Task: estimate the HSE06-D3(BJ)//r2SCAN+rVV10 result for the reaction I* + H* → HI(g) (recombinative desorption) at the two atoms of one dimer (Ge-I and Ge-H) on H/Si(001)-(2×1), H-covered everywhere but the reaction site (2.36 nm² surface cell) (remark: not checked against measurements).
Answer: reaction energy (to the separated products) 2.62 eV

Task: estimate the B2GP-PLYP-D3(BJ)//ωB97X-D3(BJ) result for the gas-phase ion-pair formation e⁻ + P(SH)3 → P(SH)2⁺ + SH⁻ + e⁻ (remark: not checked against measurements).
Answer: thermochemical threshold energy at 0 K 7.69 eV

Task: estimate the r2SCAN+rVV10 result for the reaction O-[C4H12NSi]* + Ru(EtCp)(dmpd) → O-Ru(EtCp)* + [C4H12NSi]dmpd (Ru(EtCp)(dmpd) = (2,4-dimethylpentadienyl)(ethylcyclopentadienyl)ruthenium) at a full inhibitor layer of bis(dimethylamino)dimethylsilane (bound by SiMe2(NMe2)2 + H* → SiC4H12N* + C2H7N; 0.7 per nm²) on methylated amorphous SiO2 (a model of SiOCH), with 2.8 Si-CH3 and 1.4 OH per nm² (1.45 nm² cell) (remark: one patch of a glass that a learned potential made; the slab may have a lower form).
Answer: Bader charge of the reacting O atom at the transition state -1.66 e, Bader charge of the reacting Si atom at the transition state 2.95 e, Bader charge of the reacting Ru atom at the transition state 0.71 e and Bader charge of the reacting C atom at the transition state -0.24 e

Q: What does DFT-PBEsol give for diffusion of Mo-site W via Mo vacancies in Mo (molybdenum) (path: the lowest for long-range travel) (remark: a rival form or path lies close; this method missed its lab check)?
A: The migration barrier at a hydrostatic volume change of -1.5% is 1.531 eV, the migration barrier at a hydrostatic volume change of +1.5% is 1.539 eV, the migration barrier at -2% biaxial strain in the (110) plane in the most favourable orientation is 1.413 eV, the migration barrier at +2% biaxial strain in the (110) plane in the most favourable orientation is 1.422 eV, the migration barrier at -1% strain under uniaxial stress along [100] in the most favourable orientation is 1.528 eV and the migration barrier at +1% strain under uniaxial stress along [100] in the most favourable orientation is 1.531 eV.

Task: estimate the B3LYP-D4/C-PCM result for the first intermediate formed when aqueous HF cleaves the Si-N bond of the silicon nitride model cluster SiF3-N(SiH3)2 (3 further explicit waters, etchant at 1 mol/L, associative path; at this point: adduct).
Answer: Si-N distance (bond to the leaving group) 1.731 Å

Task: estimate the rev-vdW-DF2 on r2SCAN+rVV10 geometries result for one HF molecule in borophosphosilicate glass with three B and two P to 14 Si (modelled as Si28B6P4O75) (at one cell's lowest site, centred 2.1 Å from the nearest atom of the undisturbed glass, closest contact H to O 1.39 Å) (remark: not checked against measurements; the glass is a bond-switching model; for the intact gas, which may also react with the glass).
Answer: solution energy (from the free gas, negative if bound) -0.54 eV

Q: What does LAK on r2SCAN geometries give for an O atom (bonded to 1 In and 2 Ga; 3.36 Å from the defect) at an O vacancy holding one H (charge -1; as H on metal; the missing O was bonded to 3 Ga; nearest metals Ga at 1.4 Å, In at 2.1 Å, Zn at 2.4 Å, Ga at 3.3 Å and Ga at 3.4 Å) in amorphous In-Ga-Zn-O (In:Ga:Zn = 1:3:2) (remark: such values missed their lab check; a learned potential made the glass; metals trap two of the electrons, and in HSE06 such forms are almost never as stable as charge +1)?
A: The quadrupole coupling C_Q of ¹⁷O is 5.10 MHz.

Task: estimate the HSE06 on r2SCAN+rVV10 geometries result for polar orthorhombic ZrO2 with Si substituting for 6.25% of the cations (zero stress, single Zr30Si2O64 SQS, homogeneous polarization switching via the tetragonal phase) (remark: not checked against measurements; the reversed state isn't stable).
Answer: barrier to reach the tetragonal phase 8.1 meV per formula unit

Task: estimate the HISS result for the O-site F dopant in amorphous InGaZnO (In/Ga/Zn = 1/3/6) (original O-site coordination: 1 Ga + 3 Zn at 1.93, 1.96, 1.99 and 2.05 Å, respectively) (remark: a learned potential made the glass; not checked against measurements; one site in one model).
Answer: transition level below conduction band (+1/-1) -0.76 eV

Q: What does RPBE on rescaled rev-vdW-DF2 geometries give for a single Ga-for-Mo substitution 0.6 Å under the terminating Si plane of Mo3Si(110) (remark: the same calculation in rev-vdW-DF2 missed its lab check on pure metals)?
A: The substitution energy (Ga taken from gaseous GaH3 minus 3/2 H2, Mo returned to solid Mo) is -0.42 eV and the segregation energy (from the like site 4.1 Å deep, negative if this site is favored) is -0.75 eV.

Task: estimate the ωB97M-V/C-PCM//B3LYP-D4 result for the aqueous cleavage of the Si-O bond of SiH-O at a corner of the cage Si4O6, whose other corners bear H (a cluster model of hydrogen silsesquioxane) by F⁻ (3 further explicit waters, etchant at 1 mol/L, associative path) (remark: this method missed its lab check; the change with temperature is unreliable; rough, as its top isn't a saddle).
Answer: log10 of the Eyring rate per bond in s⁻¹ (80 °C, 1 mol/L of etchant) 4.4

Q: What does DFT-PBEsol give for polar orthorhombic (Pca21) ZrO2 ((001) film at -2% biaxial strain) (remark: not checked against measurements)?
A: The lattice constant a is 5.152 Å, the lattice constant b is 4.950 Å and the lattice constant c is 5.141 Å.

Q: What does LAK on r2SCAN geometries give for a Zn atom (bonded to 4 O; 2.60 Å from the defect) at interstitial H (charge +1; as a hydroxyl; nearest metals Ga at 2.3 Å, Zn at 2.4 Å, Zn at 2.5 Å, Zn at 2.6 Å and In at 3.1 Å) in amorphous In-Ga-Zn-O (In:Ga:Zn = 1:1:2) (remark: such values missed their lab check; a learned potential made the glass)?
A: The quadrupole coupling C_Q of ⁶⁷Zn is 31.0 MHz.

Task: estimate the LAK on r2SCAN geometries result for an In atom (bonded to 6 O; 2.76 Å from the defect) at interstitial H (charge -1; as a hydroxyl; nearest metals Ga at 2.3 Å, In at 2.5 Å, In at 2.5 Å, In at 2.8 Å and Ga at 2.9 Å) in amorphous In-Ga-Zn-O (In:Ga:Zn = 3:1:1) (remark: such values missed their lab check, which had only other elements; a learned potential made the glass; it may ionize in a larger cell; metals trap two of the electrons, and in HSE06 such forms are almost never as stable as charge +1; includes a lasting rearrangement of the glass).
Answer: quadrupole coupling C_Q of ¹¹⁵In -268 MHz

Q: What does ωB97M-V//ωB97X-D3(BJ) give for gaseous Cr(PF3) (name: (trifluorophosphine)chromium)?
A: The Cr 4s share of the orbital emptied by vertical ionization is 77 %, the P 3s share of the orbital emptied by vertical ionization is 9 %, the Cr 3d share of the orbital emptied by vertical ionization is 5 %, the share of the orbital emptied by vertical ionization that lies outside the free atoms' occupied shells is 7 % and the root-mean-square radius of the orbital emptied by vertical ionization is 2.0 Å.

Q: What does scalar-relativistic Hartree-Fock give for a neutral V atom interacting with a neutral Hg atom in vacuum (zero of energy at infinitely separated atoms, lowest electronic state obtained) (remark: not checked against measurements)?
A: The interaction energy (0.3 Å apart) is 10246.9 eV, the interaction energy (0.35 Å apart) is 6845.2 eV, the interaction energy (0.4 Å apart) is 4675.0 eV, the interaction energy (0.45 Å apart) is 3292.6 eV, the interaction energy (0.5 Å apart) is 2389.3 eV and the interaction energy (0.6 Å apart) is 1328.4 eV.

Q: What does rev-vdW-DF2 give for the dissociation of adsorbed CHCO into adsorbed CHC and O on Cu(111) (remark: not checked against measurements)?
A: The reaction energy (each species adsorbed separately) is 0.97 eV.

Q: What does DFT-HSE06 give for substitutional Ge (GeSi) in Si (silicon) (electrically neutral)?
A: The distance from Ge to Si (the 4 nearest Si) is 2.39 Å and the stretching force constant between Ge and Si (the 4 nearest Si) is 8.0 eV/Å².

Task: estimate the r2SCAN+rVV10 result for a short-circuited Al(111)/wurtzite AlN(0001)/Al(111) capacitor (8 cation planes thick, fcc Al strained to fit the film, abrupt single-domain model, polarized from bottom to top, with one N moved from the film's outermost layer into the electrode at the top interface, one per 58 Å², neutral cell, planes counted from the interface that the polarization points away from) (remark: not checked against measurements; an electrode reconstructed).
Answer: density of states at the Fermi level in cation plane 1 0.0034 per eV per cation, density of states at the Fermi level in cation plane 2 0.00033 per eV per cation, density of states at the Fermi level in cation plane 3 3.5e-05 per eV per cation, density of states at the Fermi level in cation plane 4 1.6e-05 per eV per cation, density of states at the Fermi level in cation plane 5 8.4e-05 per eV per cation and density of states at the Fermi level in cation plane 6 0.00091 per eV per cation

Task: estimate the r2SCAN+rVV10 result for wurtzite GaN co-doped with Mg (8.33% of cation sites) and Zr (8.33% of cation sites) (zero external stress, random alloy modelled by one Ga40Mg4Zr4N48 SQS) (remark: this method missed its lab check).
Answer: optical permittivity perpendicular to c 5.60 and optical permittivity along c 5.77

Q: What does harmonic transition-state theory on optB88-vdW//rev-vdW-DF2 give for the reaction Ti(N(CH3)2)3(Cp)* + H* → Ti(N(CH3)2)3* + CpH* on Al-terminated γ-TiAl(110) (remark: the same calculation in rev-vdW-DF2 missed its lab check on barriers; the program warned about an electronic state; only an estimate, as no saddle converged)?
A: The log10 of the forward rate constant in s⁻¹ (200 °C, per site at unit coverages) is -6.6, the log10 of the forward rate constant in s⁻¹ (300 °C, per site at unit coverages) is -3.1, the log10 of the forward rate constant in s⁻¹ (400 °C, per site at unit coverages) is -0.7 and the log10 of the backward rate constant in s⁻¹ (300 °C, per site at unit coverages) is -5.6.

Task: estimate the HSE06 on r2SCAN geometries result for an In atom (bonded to 5 O at 2.07 to 2.31 Å) in melt-quenched amorphous InGaZnO4 (quench rate 270 K/ps) (pristine, quenched model 8) (remark: such values missed their lab check, which had only other elements; a learned potential made the glass).
Answer: quadrupole coupling C_Q of ¹¹⁵In 200 MHz

Q: What does HSE06 (partly with r2SCAN force constants) + T-matrix and Boltzmann transport give for a Ga atom occupying an In lattice site (GaIn) in bixbyite indium(III) oxide in #206 (S6 site of the In sublattice, net charge +2, 1x10^20 defects per cm^3, ignoring scattering by free electrons and holes) (remark: the same calculation in r2SCAN missed its lab check on dopants that give free carriers; rough, as an atom is too loosely held to be harmonic)?
A: The mean phonon-defect scattering rate from the mass change alone (0.5 THz) is 0.0022 ns⁻¹, the mean phonon-defect scattering rate from the mass change alone (1 THz) is 0.035 ns⁻¹, the mean phonon-defect scattering rate from the mass change alone (1.5 THz) is 0.18 ns⁻¹, the mean phonon-defect scattering rate from the mass change alone (2 THz) is 0.62 ns⁻¹, the mean phonon-defect scattering rate from the mass change alone (3 THz) is 6.8 ns⁻¹ and the mean phonon-defect scattering rate from the mass change alone (4 THz) is 17 ns⁻¹.

Task: estimate the r2SCAN with HSE06 band edges result for an Au atom occupying a Si lattice site (AuSi) in alpha-silicon nitride (Wyckoff position 6c, coordinated by 4 N at an average distance of 1.74 Å, most favourable growth conditions, Δμ_Au = 0 eV and Δμ_Si = -1.6 eV relative to the elemental phases) (remark: an unsure finite-size correction; not checked against measurements).
Answer: formation energy with Fermi level at valence band top (charge -3) 17.22 eV

Q: What does ωB97X-D3(BJ) give for the transition state of the gas-phase oxygen transfer Ir(acac) + N2O → IrO(acac) + N2 (singlet path; acac: acetylacetonate)?
A: The N-O distance (breaking bond) is 1.43 Å, the N-O Mayer bond order (breaking bond) is 0.78, the Ir-O distance (forming bond) is 1.98 Å and the Ir-O Mayer bond order (forming bond) is 0.89.

Q: What does LAK give for a Ti vacancy in a stack of orthorhombic Hf0.5Zr0.5O2 between TiN(111) electrodes (electrode surface layer at interface 1, site coordination 3 N + 1 O + 1 Zr, 6.3×10¹³/cm²) (remark: one site in one model; the defect moves or rebonds away from this site; includes another atom's leaving its site; includes a wider rearrangement of the stack; far spins add noise; not checked against measurements)?
A: The formation energy at the electrode's Fermi level (against hcp Ti) is 1.18 eV.

Task: estimate the detailed balance with unit sticking on RPBE//rev-vdW-DF2 result for BH2Cl_ads on rhodium (211) (remark: the same calculation in rev-vdW-DF2 missed its lab check on binding energies).
Answer: log10 of the desorption rate constant in s⁻¹ (200 °C) -0.1, log10 of the desorption rate constant in s⁻¹ (300 °C) 2.9 and log10 of the desorption rate constant in s⁻¹ (400 °C) 4.9

Task: estimate the PBEsol ΔSCF on r2SCAN+rVV10 geometries result for a W atom (in F3W; bonded to 3 F, and to 2 Ru of the surface) of the adsorbed product of the step WF4* → WF3* + F* (earlier: WF6 dissociates at its bond to F, then the fragment gives F to the face) on pristine Ru(0001) (areal coverage of 0.99 per square nanometer) (remark: its lab check passed, but had no case like this; its calibration, in a metal, may not carry over; the product may have lower forms; less sure for a transition metal in a compound).
Answer: core-level W 4f7/2 binding energy (from the Fermi level, calibrated to one measured line) 32.45 eV

Q: What does r2SCAN + Boltzmann transport with a constant relaxation time give for BaPtSb in P-6m2 (r2SCAN structure) (remark: this method missed its lab check on Hall coefficients for a constant mean free path; without dispersion, so weakly bound layers or chains may lie too far apart; so anisotropic that a polycrystal's value can lie far from the mean)?
A: The ordinary weak-field Hall coefficient at 295 K (negative if electron-like) (field along a) is 3.59 ×10⁻¹⁰ m³/C, the ordinary weak-field Hall coefficient at 295 K (negative if electron-like) (field along c) is 6.78 ×10⁻¹⁰ m³/C and the ordinary weak-field Hall coefficient at 295 K (negative if electron-like) (averaged over directions) is 4.65 ×10⁻¹⁰ m³/C.

Q: What does LAK on r2SCAN geometries give for an In atom (neighbours O at 2.06, 2.10, 2.12 and 2.15 Å; H at 1.88 Å; nearest metal Ga at 3.18 Å; 1.88 Å from the defect) at interstitial H (charge -1; as H on metal; nearest metals In at 1.9 Å, In at 1.9 Å, In at 2.8 Å, In at 3.0 Å and In at 3.3 Å) in amorphous oxide of In and Ga in the atomic ratio 2:1 (remark: such values missed their lab check, which had only other elements; a learned potential made the glass; usually not the lowest form at this charge; includes a lasting rearrangement of the glass)?
A: The quadrupole coupling C_Q of ¹¹⁵In is 189 MHz and the field-gradient asymmetry η is 0.62.

Q: What does DFT-r2SCAN give for near-interface O vacancy in Al2O3/GaN(0001) (Ga-face (0001) GaN/a-Al2O3 interface 1, 0.8 Å into the Al2O3) (remark: one site in one model; shallow levels aren't counted; a lower structure may be missing)?
A: The stable charge with the Fermi level at the VBM of GaN is 2 e and the stable charge with the Fermi level at the CBM of GaN is 0.00 e.

Q: What does HSE06 on r2SCAN+rVV10 geometries give for scandium-doped AlN, hexagonal BN-like polymorph with planarity enforced, 20.8% cation-site doping (zero external stress, random alloy modelled by one Al38Sc10N48 SQS) (remark: not checked against measurements)?
A: The highest filled level relative to the wurtzite phase's (aligned at the anions) is 1.36 eV and the lowest empty level relative to the wurtzite phase's (aligned at the anions) is -0.33 eV.